First-principles data

At the HSE level, a complex of a Ga vacancy and a Hf atom occupying an In lattice site in InGaZnO₄ [P2/m, #10] (ordered-cation model, ground-state structure for each q) (remark: not checked against measurements) shows a defect relaxation volume in charge state -2 at E_F = E_VBM of 2.4 Å3, an Ω_rel for q = -2 with E_F at the conduction-band minimum of -4.9 Å3, a linear strain dependence of the formation energy under in-plane biaxial tension on (001), defect charge -2, Fermi level pinned at the valence band edge of -221 meV/% and a dE^f/dε under [100] uniaxial tension, charge state -2, E_F = E_V of -30 meV/%.

At the GGA-PBEsol level, the band of the symmetric C-H stretch of CH3 bonded to Si (2 modes per cell) at the reacting site after the step N-H* + SiMe3Cl → N-SiMe2Cl* + CH4 on β-Si₃N₄(0001) with NH₂ and NH coverages of 6.0 and 6.0 nm⁻² (in-plane cell area of 1.5 nm²) (remark: not checked against measurements; the product may have lower forms) shows an infrared band strength per cell for out-of-plane polarisation of 2.6 km/mol.

According to r²SCAN+rVV10, Pb-doped monoclinic HfO₂ (P21/c) with Pb on 6.25% of cation sites and charge-compensating vacancies on 3.12% of O sites (σ = 0, single SQS configuration, Hf₃₀Pb₂O₆₂) (remark: not checked against measurements) has a shortest pseudocubic lattice parameter of 5.097 Å, an intermediate pseudocubic lattice constant of 5.176 Å and a length of the longest pseudocubic cell edge of 5.302 Å.

According to HSE06 (relaxed in HSE06), one H atom captured in an O vacancy in a-InGaZnO_x (In:Ga:Zn = 2:3:1) (site mean) (remark: a learned potential made the glass; not checked against measurements; leaves out levels buried in the valence band, so may be too shallow; some of its traps are shallow in r2SCAN, and may ionise in a larger cell) has a filled KS defect level vs. CBM, q = -1 of -1.16 eV.